Computed values

optB88-vdW//rev-vdW-DF2 run on the reaction Ni(tmeda)Cl* + Al(C2H5)3Cl* → Ni(tmeda)(C2H5)Cl* + Al(C2H5)2Cl* on Al-terminated Ni2Al3(10-11), tmeda: tetramethylethylenediamine (remark: this method puts whole depositions too far uphill; a bond is so stretched that an adsorbate may be little more than its pieces; a pose with a barely broken bond is lower) finished: reaction energy relative to isolated adsorbed species, without coadsorbate interactions = 0.95 eV
r²SCAN+rVV10 run on fluorinated β-Ga2O3(010), with 11.6 F per nm², ligand transfer F* + BCl3 → Cl* + BFCl2, which hands Cl to a top Ga atom (originally bonded to 3 F and 2 O), 1.37 nm² cell (remark: not checked against measurements; the ligand ends on another atom; the surface is metastable, as it has a lower form) finished: overall reaction energy, separated reactants to separated products = -0.93 eV
RPBE//rev-vdW-DF2 run on C₆H₆* dissociation to cyclo[CCHCHCHCHCH]* and H* over Rh(100) (remark: not checked against measurements) finished: reaction energy relative to isolated adsorbed species, without coadsorbate interactions = 0.98 eV
optB88-vdW//rev-vdW-DF2 run on the reaction SiCH3* → CH3* + Si* on Ni-terminated δ-Ni2Si(100) (axes b < a < c) precovered with 2.9 PF3 per nm², 1.05 nm² cell (remark: not checked against measurements) finished: reaction energy relative to isolated adsorbed species, without coadsorbate interactions = 0.42 eV
rev-vdW-DF2 on r²SCAN+rVV10 geometries run on non-crystalline Sc₂O₃, reaction Sc-O + HF → Sc-F + H-O of one molecule with one Sc-O bond, for one 2.04 Å bond chosen as representative, with 5 O around the Sc under attack and 4 Sc around the leaving O, at 88°, 89° and 134° to the bond (remark: the same calculation in r2SCAN+rVV10 missed its lab check on reaction energies; a learned potential made the glass; other bonds change too; the search is unsure in glasses with a metal; the molecule falls apart with no barrier; the attacked bond doesn't fully break) finished: ΔE_rxn (vs. free molecule + empty glass, negative = favourable) = -0.50 eV
RPBE//r²SCAN+rVV10 run on clean RuO₂(110), reaction AlMe3 → AlMe2* + Me* (dissociative adsorption), A = 1.18 nm² per surface cell (remark: not checked against measurements; its electronic state is in doubt; r2SCAN+rVV10's magnetism here may be an artefact) finished: reaction energy ΔE, separated reactants → product = -1.29 eV, E(product, best site found) − E(separated reactants) = -2.15 eV
r²SCAN+rVV10 run on OH-terminated amorphous SiO₂ (4.1 OH/nm²), reaction O-H* + O-SnCl3* → (O)2SnCl2* + HCl (later ligand exchange; following O-H* + SnCl4 → O-SnCl3* + HCl; the grafted Sn is bonded to one O and one OH of the surface), A = 1.45 nm² per surface cell (remark: not checked against measurements; one patch of a glass that a learned potential made) finished: overall reaction energy, products separated = 0.98 eV, energy of reaction to the adsorbed products (desorption not included) = 0.57 eV, desorption energy E_des (gaseous product) = 0.41 eV
rev-vdW-DF2 run on the reaction Al(CH3)3Cl* → Al(CH3)3* + Cl* on Al/Cu-terminated η2-CuAl(001) (axes b < c < a) (remark: this method puts whole depositions too far uphill) finished: reaction energy relative to isolated adsorbed species, without coadsorbate interactions = -0.26 eV
RPBE//rev-vdW-DF2 run on reaction CH4* → CH3* + H* on Al-terminated γ-TiAl(110) precovered with 4.4 Al(CH3) per nm², in-plane cell area 1.37 nm² (remark: not checked against measurements) finished: reaction energy relative to isolated adsorbed species, without coadsorbate interactions = 0.90 eV
RPBE//rev-vdW-DF2 run on N(CH₃)₂ elimination from surface-bound Ti(N(CH₃)₂)3, giving adsorbed Ti(N(CH₃)₂)2 and adsorbed N(CH₃)₂, on Si/Ti-terminated Ti₅Si₃(0001) (remark: this method puts whole depositions too far uphill; the program warned about an electronic state) finished: reaction energy relative to isolated adsorbed species, without coadsorbate interactions = -0.08 eV
rev-vdW-DF2 run on elementary step Ni(PF₃)₄* → Ni(PF₃)₃* + PF₃* over (Ni,Si)-terminated NiSi(010) indexed with b < a < c (remark: this method puts whole depositions too far uphill; the surface itself rearranges) finished: reaction energy relative to isolated adsorbed species, without coadsorbate interactions = -1.52 eV
RPBE//rev-vdW-DF2 run on Mo(NH₃)(PF₃)₃* → Mo(PF₃)₃* + NH₃* on the Mo/N-terminated β-Mo₂N(001) surface (remark: this method puts whole depositions too far uphill; the program warned about an electronic state) finished: reaction energy relative to isolated adsorbed species, without coadsorbate interactions = -0.71 eV
RPBE//r²SCAN+rVV10 run on clean GaP(110), etch step (*P)2(*PH)GaBr → the surface without it + GaBr(g) (GaBr leaving; once the site has reacted with 1 HBr), surface area of 1.25 nm² per cell (remark: not checked against measurements) finished: energy of reaction with the products at infinite separation = 1.89 eV, desorption energy of the product molecule = 0.55 eV
optB88-vdW//rev-vdW-DF2 run on the reaction Hf(cyclo[CCHCHCHCH])(CH3)2(Cp)* → Hf(CH3)2(Cp)* + cyclo[CCHCHCHCH]* on Si-terminated HfSi(210) (axes b < c < a) (remark: this method puts whole depositions too far uphill; an adsorbate's ring lies on the surface, and has nearly left its metal) finished: reaction energy relative to isolated adsorbed species, without coadsorbate interactions = -0.67 eV
rev-vdW-DF2//r²SCAN+rVV10 run on otherwise H-passivated Ge(001)-2×1 surface, reaction SbH3(g) → SbH2* + H* (dissociative adsorption; SbH2 goes to the Sn atom and H to the Ge atom) at the two atoms of one dimer (bare Ge and bare Sn), A = 2.56 nm² per surface cell (remark: not checked against measurements; one fragment hasn't reached its own site; other bonds change too) finished: reaction energy ΔE, separated reactants → product = -1.28 eV
RPBE//r²SCAN+rVV10 run on Ti(0001) with 3.4 I per nm² on its terrace, etch step *TiI + *I → TiI2(g) (the Ti is an adatom, and takes I from the terrace), 1.19 nm² cell (remark: not checked against measurements; its electronic state is in doubt; r2SCAN+rVV10's magnetism here may be an artefact; the open-shell product is less sure) finished: energy of reaction with the products at infinite separation = 3.69 eV, desorption energy of the gaseous product from its lowest adsorbed form found = 3.84 eV
r²SCAN+rVV10//rev-vdW-DF2 run on the reaction TaCp(NH)* → Ta(Cp)* + NH* on N-terminated ε-TaN(10-11) (remark: this method puts whole depositions too far uphill) finished: reaction energy relative to isolated adsorbed species, without coadsorbate interactions = 0.02 eV
optB88-vdW//rev-vdW-DF2 run on the reaction AlH(CH3)2* → Al(CH3)2* + H* on Al/Ir-terminated IrAl(110) precovered with 7.8 Cl per nm², 1.02 nm² cell (remark: this method puts whole depositions too far uphill; an adsorbed state may be short-lived; it may split as it lands) finished: reaction energy relative to isolated adsorbed species, without coadsorbate interactions = -0.48 eV
r²SCAN on r²SCAN+rVV10 geometries run on non-crystalline ZrSiO₄, reaction Si-O + NH3 → Si-NH2 + H-O of one molecule with one Si-O bond, single site chosen for a low-energy product: bond length 1.68 Å, Si under attack bound to 4 O, departing O bound to 1 Si and 2 Zr with angles of 101° and 129° to that bond (remark: the same calculation in r2SCAN+rVV10 missed its lab check on reaction energies; a learned potential made the glass; other bonds change too; the search is unsure in glasses with a metal) finished: ΔE_rxn (vs. free molecule + empty glass, negative = favourable) = -0.76 eV
PBE0-D3(BJ) on r²SCAN+rVV10 geometries run on non-crystalline CaMgSi₂O₆, reaction Si-O + NH3 → Si-NH2 + H-O of one molecule with one Si-O bond, lowest-lying among such bonds considered (remark: the same calculation in r2SCAN+rVV10 missed its lab check on reaction energies; a learned potential made the glass; the search is unsure in glasses with a metal) finished: ΔE_rxn (vs. free molecule + empty glass, negative = favourable) = -0.13 eV
optB88-vdW//rev-vdW-DF2 run on CH₃C(C)(CH₂)NH₂* dissociation into CH₃C(CH₂)NH₂* and C* on Pt(111) (remark: not checked against measurements) finished: reaction energy relative to isolated adsorbed species, without coadsorbate interactions = -0.48 eV
HSE06-D3(BJ)//r²SCAN+rVV10 run on β-PbF₂(111) slab, ligand transfer F* + SiHCl(CH3)2 → Cl* + SiHF(CH3)2, which hands Cl to a top Pb atom (originally bonded to 7 F), surface area of 1.35 nm² per cell (remark: not checked against measurements; may include a rearrangement of the surface) finished: reaction energy before product desorption, relative to the separated reactants = -1.19 eV
r²SCAN+rVV10 run on clean InAs(110), etch step (*As)(*Br)InBr2 → the surface without it + InBr3(g) (InBr3 leaving; once the site has reacted with 3 Br2), surface area of 1.57 nm² per cell (remark: not checked against measurements) finished: energy of reaction with the products at infinite separation = 1.43 eV
r²SCAN+rVV10 run on H-covered Si(001)-2×1 with unrebonded SB steps, reaction H(g) + H* → H2(g) (abstraction by a radical) at a surface Si atom at a step's edge, 4.73 nm² cell (remark: not checked against measurements) finished: reaction energy ΔE, separated reactants → separated products = -1.19 eV
HSE06-D3(BJ)//r²SCAN+rVV10 run on beta-Si₃N₄ (0001) surface, 6.0 NH₂/nm² + 6.0 NH/nm², reaction N-H* + TaCl5 → N-TaCl4* + HCl (first ligand exchange), A = 1.50 nm² per surface cell (remark: not checked against measurements; other bonds change too) finished: reaction energy ΔE, separated reactants → separated products = -1.30 eV
HSE06-D3(BJ)//r²SCAN+rVV10 run on Ge(110) with H termination away from the reaction site, reaction SnH3* + H* → SnH2* + H2(g) (elimination from an adsorbed fragment; the group's H leaves with the other site's H) at two bonded surface atoms (Ge-SnH3 and Ge-H), A = 1.36 nm² per surface cell (remark: not checked against measurements) finished: overall reaction energy, products separated = 1.29 eV, energy of reaction to the adsorbed products (desorption not included) = 1.19 eV, desorption energy E_des (gaseous product) = 0.10 eV
HSE06-D3(BJ)//r²SCAN+rVV10 run on hydroxylated m-ZrO₂(1̄11) slab carrying 2.3 terminal OH, 2.3 bridging OH and 2.3 H₂O per square nanometre, reaction O-H* + Si2Cl6 → O-Si(SiCl3)Cl2* + HCl (first ligand exchange; SiCl3 = trichlorosilyl), in-plane supercell area of 1.33 nm² (remark: not checked against measurements; other bonds change too) finished: overall reaction energy ΔE (isolated reactants → isolated products) = -0.96 eV, ΔE (separated reactants → adsorbed products, before desorption) = -1.52 eV, desorption energy of the gaseous byproduct = 0.55 eV
rev-vdW-DF2 run on TiBr* → Ti* + Br* elementary step on the (110) facet of Al₃Ti (Al termination, 5.7 Al(CH₃)/nm² precoverage), in-plane cell area 1.4 nm² (remark: this method puts whole depositions too far uphill; the layer rearranges into a lower form than its reference; an adsorbed state may be short-lived; the layer has a lower arrangement that the search missed; the search may have missed a lower arrangement of the layer) finished: reaction energy relative to isolated adsorbed species, without coadsorbate interactions = 0.51 eV
r²SCAN+rVV10//rev-vdW-DF2 run on reaction Al(C₂H₅)₂* + RuCl₄* → Al(C₂H₅)₂Cl* + RuCl₃* on the Al/Ru-terminated RuAl(110) surface (remark: this method puts whole depositions too far uphill; the slab's lower magnetic state isn't used) finished: reaction energy relative to isolated adsorbed species, without coadsorbate interactions = 0.14 eV
r²SCAN+rVV10//rev-vdW-DF2 run on splitting of surface-bound HCOOH into surface-bound CHOH and one oxygen adatom on iridium (111) precovered with methylcyclopentadienyl at an areal density of 1.9 nm⁻², in-plane cell area 1.61 nm² (remark: not checked against measurements) finished: reaction energy relative to isolated adsorbed species, without coadsorbate interactions = 0.10 eV
rev-vdW-DF2 run on reaction SiN(C(CH3)(NCH(CH3)2))(CH(CH3)2)* → iPr-amd* + Si* on Co/Si-terminated CoSi2(110), iPr-amd: N,N'-diisopropylacetamidinate (remark: not checked against measurements) finished: reaction energy relative to isolated adsorbed species, without coadsorbate interactions = 0.33 eV
r²SCAN+rVV10//rev-vdW-DF2 run on dissociation of adsorbed AlH(Me-amd) into adsorbed AlH and adsorbed Me-amd on Co(0001), Me-amd: N,N'-dimethylacetamidinate (remark: this method puts whole depositions too far uphill) finished: reaction energy relative to isolated adsorbed species, without coadsorbate interactions = 0.76 eV